Within DFT-PBEsol, a neutral oxygen monovacancy (next to 1 Sn and 1 Ti) in Ba2SnTiO6 (Amm2, #38) (30 atoms per supercell) is found to have a calculated width of the largest electronic gap close to EF of 1.210 eV and a calculated energy separation between the highest filled and lowest empty states of 1.210 eV.